compound & space group & case & functional & remark & result \\
\hline
amorphous In-Ga-Zn-O (In:Ga:Zn = 5:1:3) & - & Zn atom (bonded to 4 O; 2.78 Å from the defect) at an O vacancy with one H 3.8 Å away (charge -1; as H on metal; the missing O was bonded to 1 Ga and 2 Zn; the metals nearest to the vacant site are In at 1.6 Å, In at 1.8 Å, Zn at 1.9 Å, Zn at 3.5 Å and In at 3.6 Å) & r2SCAN & such values missed their lab check; a learned potential made the glass; it may ionize in a larger cell; metals trap two of the electrons, and in HSE06 such forms are almost never as stable as charge +1 & QCC C_Q for Zn-67 25.6 MHz; asymmetry parameter of the nuclear quadrupole interaction 0.46 \\
perovskite CaTiO3 with 1 W for Ti and 1 Ca vacancy in 8 formula units & - & lowest arrangement found, stress-free, space group P1, pseudocubic axes a ≤ b ≤ c, single domain at 0 K and fixed strain & LDA & the same calculation in r2SCAN+rVV10 missed its lab check; the perovskite cell's tilts and polarity may come from its cation order; the cell is polar, so this may be a frozen ferroelectric's response; r2SCAN+rVV10 overestimates undoped CaTiO3's permittivity & mean static dielectric constant ε$_0$ 136; ε$_s$ along a 137; static dielectric constant along b 131; static dielectric constant along c 140 \\
gaseous BH3(CO) & - & name: carbonyltrihydridoboron & binary-encounter-Bethe (BEB) theory on G0W0 levels//ωB97X-D3(BJ) & not checked against measurements & total ionization cross section at an incident electron energy of 15 eV 0.547 Å²; total ionization cross section at an incident electron energy of 20 eV 1.78 Å²; total ionization cross section at an incident electron energy of 30 eV 3.85 Å²; total ionization cross section at an incident electron energy of 50 eV 5.55 Å²; total ionization cross section at an incident electron energy of 70 eV 5.97 Å²; total ionization cross section at an incident electron energy of 100 eV 5.88 Å² \\
Ni & Fm-3m, No. 225 & unsupported 1.84-nm-thick nanosheet with (110) faces, made, decomposed using atomic-sphere projections, conduction along [1-10] at 300 K, film of 15 atomic planes & PBEsol & - & proportion of the total ballistic conductance G$_{bal}$ in atomic plane 1, counting from the top 7.0 %; proportion of the total ballistic conductance G$_{bal}$ in atomic plane 2, counting from the top 7.2 %; proportion of the total ballistic conductance G$_{bal}$ in atomic plane 3, counting from the top 5.5 %; proportion of the total ballistic conductance G$_{bal}$ in atomic plane 4, counting from the top 6.8 %; proportion of the total ballistic conductance G$_{bal}$ in atomic plane 5, counting from the top 6.6 %; proportion of the total ballistic conductance G$_{bal}$ in atomic plane 6, counting from the top 6.8 % \\
GaAs & - & Ag incorporated on the Ga sublattice, charge -1, spin 1/2, about C1 symmetry, nucleus: Ga with 4 As at 2.42 to 2.46 Å, 2.42 Å from the atom with the most spin & HSE06 & sensitive to the k-mesh & ∫(ρ↑ − ρ↓) dV over the atom's Voronoi cell 0.003 electrons; s-projected spin magnetization within the atom's PAW sphere -0.003 electrons; net p-electron spin within the atom's projector augmented-wave sphere -0.004 electrons; d contribution to the site's PAW-sphere spin magnetisation 0.006 electrons \\
cubic rocksalt (B1) ZnO doped with zirconium on 4.17% of the cation sites, charge-balanced by vacancies on 4.17% of the cation sites & - & 0 GPa, Zn$_{44}$Zr$_2$O$_{48}$ quasirandom supercell, single configuration & r2SCAN & the same calculation in r2SCAN+rVV10 missed its lab check & total energy difference with respect to the wurtzite phase 125.6 meV per formula unit \\
bulk CoCl$_2$ crystal & R-3m & etch reaction CoCl2(s) + Hdmae(g) → CoCl(dmae)(g) + HCl(g) (dmae = 2-dimethylaminoethoxide) & ωB97M-V//r²SCAN+rVV10 & only r2SCAN+rVV10 has a lab check's verdict; its electronic state is in doubt & overall reaction energy per removed atom 2.34 eV \\
Ti$_2$N(001) surface & P4$_2$/mnm, No. 136 & anti-rutile-type structure, 18.1 Å slab, relaxed in the 1×1 cell, cut between atomic planes 1.51 Å apart, with Ti and N outermost on both sides & r2SCAN & r2SCAN probably overstates the clean faces' magnetism & vacuum work function 3.6 eV \\
reaction Rh(MeCp)(chd)* → Rh(MeCp)* + chd* on Rh(111) precovered with 7.6 O per nm² & - & 1.57 nm² cell, chd: 1,3-cyclohexadiene & harmonic transition-state theory on r²SCAN+rVV10//rev-vdW-DF2 & the same calculation in rev-vdW-DF2 missed its lab check on clean surfaces' barriers; the layer has a lower arrangement that the search missed; the search may have missed a lower arrangement of the layer; any barrier to entering the layer is left out; DFT didn't follow the whole path; the slab's lower magnetic state isn't used; may be too fast, as any rise to the separated fragments isn't counted & log₁₀ of the reaction probability per gas-surface collision at 300 °C, without blocking by the layer -0.5 \\
TiN(111)/o-Hf$_{0.5}$Zr$_{0.5}$O$_2$/TiN(111) heterostructure with extra O at an areal density of 5.6 nm⁻² & - & Ti atom (bonded to 3 N at 2.07 to 2.13 Å and 2 O at 2.13 to 2.20 Å; 2.1 Å from the defect's centre; in the electrode's outer plane that the polarization points towards) at an O vacancy (1.5 Å outside the electrode's outer plane that the polarization points towards) in a stack & r²SCAN ΔSCF & atoms' shifts narrowly missed their lab check; one small model of the interface; the oxide has a head-to-head domain wall; includes a wider rearrangement of the stack; atoms move off their sites & Ti 2p3/2 CEBE (zero at E$_F$, scale calibrated to one measured line) 454.60 eV; shift in the titanium 2p binding energy from its average in the interior of the electrode in the structure without the defect -0.56 eV \\
Mg_Hf defect in a Mo(110)/monoclinic HfO$_2$(010)/Mo(110) capacitor (O excess of 5.6 nm⁻²) & - & site in the monoclinic-phase HfO$_2$ film with 7 O bonds, 10.6 Å from the electrode's outermost plane at interface 2, 9.4×10¹³ cm⁻² & r2SCAN & one site in one model & stable charge state for E$_F$ at the electrode Fermi level -2 e; Bader electron transfer from the defect to the electrode -0.74; Bader charge on Mg 1.78 e; shortest bond distance from the Mg atom, to a neighboring O 2.010 angstrom \\
tetragonal SrTiO$_3$ & - & Rh incorporated on the Ti sublattice, charge +1, spin 1, about C1 symmetry, nucleus: O with 1 Rh at 1.95 Å, 1 Ti at 2.02 Å and 3 Sr at 2.69 to 2.77 Å, 1.95 Å from the atom with the most spin, mean of 2 alike & r²SCAN on HSE06 geometries & some of the distortion may be the host's own; in a test radical the isotropic part was over 25% off the all-electron value & a$_{iso}$(¹⁷O) -3.39 MHz; anisotropic ¹⁷O hyperfine coupling constant b (A∥ = a + 2b) -5.41 MHz \\
reaction ZrCpCl3* → ZrCl3* + (Cp)* on Al-terminated D023-ZrAl3(110) & - & - & harmonic transition-state theory on optB88-vdW//rev-vdW-DF2 & the same calculation in rev-vdW-DF2 missed its lab check on barriers; DFT didn't follow the whole path & log10(k$_f$/s⁻¹) at 200 °C 1.0; log10(k$_f$/s⁻¹) at 300 °C 3.2; log10(k$_f$/s⁻¹) at 400 °C 4.8; log10(k$_{rev}$/s⁻¹) at 300 °C, per site at unit coverages 6.1; log10 of the reaction probability per gas-surface collision at 300 °C -1.3 \\
diamond (C) & - & complex formed by O at a substitutional site and Al at a substitutional site, charge -2, spin 1/2, about C1 symmetry, nucleus: Al with 1 O at 1.64 Å and 4 C at 1.81 to 2.21 Å, part of the defect, 2.5 Å from the atom with the most spin & r²SCAN on HSE06 geometries & - & ²⁷Al C$_Q$ -14.2 MHz; ∫(ρ↑ − ρ↓) dV over the atom's Voronoi cell 0.006 electrons \\
Ru & P63/mmc & cleavage through a sheet of Cu on Ru sites in the (0001) plane, 7.9 Cu per nm² or 1 per 2 primitive cells of the plane, neutral cell, cut between atomic planes 2.13 Å apart & PBEsol on rescaled r²SCAN geometries & not checked against measurements; may be of another magnetic state & Griffith work of fracture after relaxation (both fracture surfaces together) 5.09 J m⁻² \\
Mo(110) with no preadsorbed species & - & band of the C-H stretch of CH3 bonded to Mo and Si (the highest in wavenumber of 3 such; 2 modes per cell) at the reacting site after the step SiHMe3 → SiMe3* + H*, slab model with a cell area of 1.1 nm² & rev-vdW-DF2 & not checked against measurements; the product may have lower forms & infrared band strength per cell for out-of-plane polarisation 6.2 km/mol \\
1L MoS$_2$ with 2.9 Cl_S substitutions per nm² & - & recoil ejection of MoCl from the surface, MoCl with its bridging ligands kicked collectively along the outward normal, 4 Mo–S + 1 Mo–Cl + 2 Cl–Mo bonds to the surface, Mo depth 1.90 Å below the top atom, cell area 1.40 nm², 0 K & HSE06 on r²SCAN geometries & not checked against measurements & frozen-fragment dissociation energy for loss of neutral MoCl 8.74 eV \\
HfO$_2$(-111) (monoclinic, clean surface) & - & band of the symmetric Hf-F stretch of F bonded to two Hf (mixed with the Hf-F stretch of F bonded to Hf and Mo; one mode per cell) at the reacting site after the step MoF6 → MoF5* + F*, slab model with a cell area of 1.3 nm² & rev-vdW-DF2 & other bonds also changed, which the equation doesn't show; the product may have lower forms & avg. bond length (stretching bonds) 2.132 angstrom \\
interstitial oxygen near the interface between HfSiO$_4$ and Si(001) & - & 0.8 Å into the Si from interface 2, the lower (001) face of Si against HfSiO4, bonded to 2 Si at charge 0, bonded to 1 Hf + 1 Si at charge -2 & HISS & one site in one model; one charge is only metastable; includes a wider rearrangement of the stack; the defect moves or rebonds away from this site; its depth differs with its charge; the same calculation in HSE06 missed its lab check & trap energy E$_T$ − E$_V$ for the 0/-2 transition, referenced to the Si valence band 1.50 eV \\
NiSi$_2$ & Fm-3m, No. 225 & Zn dissolved, chemical potentials bounded by the elemental phases or spontaneous vacancy formation, competing compounds not considered & r2SCAN & not checked against measurements & Ni-rich equilibrium activation enthalpy of interstitial diffusion, with its most stable site as the zero of energy 5.78 eV; Si-rich equilibrium activation enthalpy of interstitial diffusion, with its most stable site as the zero of energy 5.61 eV \\
wurtzite ZnO & P63mc & Mn on Zn's site, neutral, 5 unpaired electrons & PBEsol & - & manganese–oxygen distance for the 4 closest oxygen neighbors 2.01 angstrom; Mn–O bond-stretching force constant (4 nearest O neighbours) 5.9 eV/Å² \\
HfZrO4 & Pc & N on O's site next to W on Hf's site, polar orthorhombic phase, Hf and Zr in alternate (001) planes, charge -1, spin 1, on the O site with 2 Hf and 2 Zr at a mean 2.19 Å, about C1 symmetry, nucleus: Zr with 6 O at 2.07 to 2.27 Å and 1 N at 2.09 Å, 3.4 Å from the atom with the most spin & HSE06 & hardly checked against measurements for such a metal; the isotropic part lacks core polarization & b(⁹¹Zr) (axial hf coupling, A∥ = a + 2b) 0.43 MHz \\
protolysis MoOCl$_3$ + (CH$_3$)$_3$CNH$_2$ → MoO((CH$_3$)$_3$CNH)Cl$_2$ + HCl (gas phase) & - & - & ωB97M-V//ωB97X-D3(BJ) & this method missed its lab check on activation energies & activation enthalpy at 298 K relative to the separated reactants on the doublet surface 17.3 kJ mol⁻¹ \\
hydrogen transfer from cyclo[CH$_2$CH$_2$CH$_2$CH$_2$CH$_2$]* to the mixed Al–Cu-terminated η2-CuAl(001) surface (axes b < c < a), giving cyclo[CH$_2$CH$_2$CH$_2$CH$_2$CH]* + H* & - & - & r²SCAN+rVV10//rev-vdW-DF2 & the same calculation in rev-vdW-DF2 missed its lab check & reaction barrier measured from the adsorbed reactant 1.27 eV; transition-state level on the energy profile, with the gas-phase reactant as zero 0.85 eV \\
0.8 HCl nm⁻² on initially bare hexagonal La$_2$O$_3$(0001) & - & in-plane supercell area: 1.20 nm2 & r²SCAN+rVV10 & - & vacuum level shift relative to the unmodified surface, referenced to the electrostatic potential deep in the slab 0.43 eV \\
4H-SiC & P63mc & Tc on Si's site, 4H polytype, charge +1, spin 1, on the quasi-cubic site of Si, about C3v symmetry & DD-PBE0 on HSE06 geometries & - & summed spin population Σρ(C) 0.22 electrons; summed spin population Σρ(Si) 0.28 electrons; summed spin population Σρ(Tc) 1.50 electrons \\
O interstitial near the amorphous HfO$_2$/amorphous InGa$_3$Zn$_2$O$_8$ interface & - & a-HfO$_2$, 3.4 Å from interface 2, bonding 2 Hf + 1 O (charge +2) / 3 Hf (charge -2), E$_F$ = E$_v$ of a-InGa$_3$Zn$_2$O$_8$, vs. the O$_2$ molecule & r2SCAN & one site in one model; not checked against measurements & formation energy for a defect charge of 0 0.87 eV \\
Ti$_5$Si$_3$ & P6$_3$/mcm, No. 193 & Hf incorporated on the Ti sublattice, lowest-energy inequivalent site & optB86b-vdW on r²SCAN geometries & not checked against measurements & dissolution energy of Hf with elemental bulk Hf and Ti as reference states -0.07 eV \\
α-cristobalite SiO$_2$(101) surface with 4.9 single silanol groups per nm² & - & band of the O-H stretch of hydrogen-bonded OH bonded to Si (the higher in wavenumber of 2 such; one mode per cell) at the reacting site before the step Ge-O-H* + Hf(NMe2)4 → Ge-O-Hf(NMe2)3* + HNMe2 (earlier: GeCl4 binds at O-H and loses Cl as HCl, then H2O replaces the grafted group's Cl with OH, releasing HCl (three times)), slab model with a cell area of 1.6 nm² & PBEsol & such values missed their lab check in r2SCAN+rVV10 & harmonic vibrational frequency 3318 cm-1 \\
non-crystalline In-Ga oxide of metal composition In:Ga = 3:1 & - & In atom (bonded to 5 O; 2.88 Å from the defect) at interstitial H (charge -1; as H on metal; nearest metals In at 1.7 Å, In at 2.1 Å, In at 2.9 Å, Ga at 3.0 Å and In at 3.6 Å) & r2SCAN & not checked against measurements; a learned potential made the glass; usually not the lowest form at this charge; includes a lasting rearrangement of the glass; without the cell's charged background, about 0.2 eV higher per unit of positive charge; with the core hole its sign may differ & In 1s XPS binding energy shift (initial-state approximation) referenced to the mean of all In sites in the defect-free film -0.01 eV; initial-state chemical shift of the In 1s XPS binding energy from the same atom's defect-free value -0.27 eV \\
beta-Si$_3$N$_4$ & P6$_3$/m, No. 176 & complex formed by a H interstitial and the Si vacancy, overall spin moment 1 μB when the defect charge is -2, 0 μB when it is -3 & r²SCAN + one-dimensional multiphonon theory with HSE06 coupling & one charge is never the lowest (negative U); from an extrapolated curve; other routes probably dominate; such values missed their lab check badly, and real capture can be far faster & σ$_p$ (direct multiphonon, 300 K, q = -3) 1.2e-19 cm² \\
gas-phase proton-transfer reaction SiH$_3$N(CH$_3$)$_2$ + PH$_3$ → PH$_2$SiH$_3$ + HN(CH$_3$)$_2$ & - & - & transition-state theory with Eckart tunneling on CCSD(T)//ωB97X-D3(BJ) & the same calculation in ωB97M-V missed its lab check on rates & common logarithm of the high-pressure limiting rate coefficient in cm³ molecule⁻¹ s⁻¹ at 100 °C -32.7; common logarithm of the high-pressure limiting rate coefficient in cm³ molecule⁻¹ s⁻¹ at 200 °C -28.7; common logarithm of the high-pressure limiting rate coefficient in cm³ molecule⁻¹ s⁻¹ at 300 °C -26.0; common logarithm of the high-pressure limiting rate coefficient in cm³ molecule⁻¹ s⁻¹ at 400 °C -24.1 \\